MnWTi (I4mm) by DFT (r2SCAN) -> N(EF) including spin-orbit coupling 0.39 per eV per atom, atomisation energy per atom including spin-orbit effects 5.18 eV/atom
NbTa2Ti4 (P-1) by DFT (r2SCAN) -> N(EF) including spin-orbit coupling 1.42 per eV per atom, atomisation energy per atom including spin-orbit effects 5.65 eV/atom
PtCa4 (Pm-3m) by DFT (r2SCAN) -> N(EF) including spin-orbit coupling 0.63 per eV per atom, atomisation energy per atom including spin-orbit effects 3.14 eV/atom
PtTa8 (I4/mmm) by DFT (r2SCAN) -> N(EF) including spin-orbit coupling 0.68 per eV per atom, atomisation energy per atom including spin-orbit effects 7.47 eV/atom
Au2CuPt3 (P-3m1) by DFT (r2SCAN) -> N(EF) including spin-orbit coupling 0.48 per eV per atom
Au3O4 (P21/c) by DFT (r2SCAN) -> N(EF) including spin-orbit coupling 0.38 per eV per atom
SnAgGeTe3 (P21/m) by r2SCAN+rVV10 -> N(EF) including spin-orbit coupling 0.29 per eV per atom
Ir5Ni2Y2 (R-3m) by DFT (r2SCAN) -> N(EF) including spin-orbit coupling 0.84 per eV per atom, atomisation energy per atom including spin-orbit effects 6.08 eV/atom
La2ZrIr4Ga3 (P-4m2) by DFT (r2SCAN) -> N(EF) including spin-orbit coupling 0.54 per eV per atom
WBa2KO6 (P21/c) by DFT (r2SCAN) -> N(EF) including spin-orbit coupling 0.18 per eV per atom
Au2Pd (R-3m) by DFT (r2SCAN) -> N(EF) including spin-orbit coupling 0.43 per eV per atom
Ir2Ta (Cmmm) by DFT (r2SCAN) -> N(EF) including spin-orbit coupling 0.42 per eV per atom, atomisation energy per atom including spin-orbit effects 7.49 eV/atom
Ir3Hf2Ca (P4/mmm) by DFT (r2SCAN) -> N(EF) including spin-orbit coupling 0.43 per eV per atom, atomisation energy per atom including spin-orbit effects 6.41 eV/atom
TiUNaS4 (Imma) by DFT (r2SCAN) -> N(EF) including spin-orbit coupling 0.50 per eV per atom
Sn4Cu (P4/mmm) by DFT (r2SCAN) -> N(EF) including spin-orbit coupling 0.45 per eV per atom
PdCu2Te6 (P-31m) by r2SCAN+rVV10 -> N(EF) including spin-orbit coupling 0.50 per eV per atom
Sc6Fe2Ir (Immm) by DFT (r2SCAN) -> N(EF) including spin-orbit coupling 0.85 per eV per atom, atomisation energy per atom including spin-orbit effects 4.67 eV/atom
HfNb (P4/nmm) by DFT (r2SCAN) -> N(EF) including spin-orbit coupling 1.38 per eV per atom, atomisation energy per atom including spin-orbit effects 6.14 eV/atom
ZnAu6Y2 (P-3m1) by DFT (r2SCAN) -> N(EF) including spin-orbit coupling 0.37 per eV per atom
In2Au15Ba2 (R-3m) by DFT (r2SCAN) -> N(EF) including spin-orbit coupling 0.41 per eV per atom
CuPdHfSi2 (I-4m2) by DFT (r2SCAN) -> N(EF) including spin-orbit coupling 0.26 per eV per atom
Ti3CTe3 (P21/m) by r2SCAN+rVV10 -> N(EF) including spin-orbit coupling 0.38 per eV per atom
Pt10YSr (Pmmm) by DFT (r2SCAN) -> N(EF) including spin-orbit coupling 0.65 per eV per atom
SnFeMn2 (Imm2) by DFT (r2SCAN) -> N(EF) including spin-orbit coupling 0.49 per eV per atom
MnCuNa2I6 (R3) by r2SCAN+U+rVV10 -> N(EF) including spin-orbit coupling 0.66 per eV per atom
Ir5RuFe4 (P4/mmm) by DFT (r2SCAN) -> N(EF) including spin-orbit coupling 0.63 per eV per atom, atomisation energy per atom including spin-orbit effects 5.79 eV/atom
InRhHf (P-62m) by DFT (r2SCAN) -> N(EF) including spin-orbit coupling 0.48 per eV per atom
RuPtCoO6 (P-31c) by r2SCAN+U -> N(EF) including spin-orbit coupling 0.56 per eV per atom
Ba6Sb2NSe (P21/c) by r2SCAN+rVV10 -> N(EF) including spin-orbit coupling 0.38 per eV per atom
IrFeTi2 (Fm-3m) by DFT (r2SCAN) -> N(EF) including spin-orbit coupling 0.45 per eV per atom, atomisation energy per atom including spin-orbit effects 5.74 eV/atom
TiW2Rh9 (P4/mmm) by DFT (r2SCAN) -> N(EF) including spin-orbit coupling 0.49 per eV per atom, atomisation energy per atom including spin-orbit effects 6.00 eV/atom
Zn4PdIr2 (I4/mmm) by DFT (r2SCAN) -> N(EF) including spin-orbit coupling 0.20 per eV per atom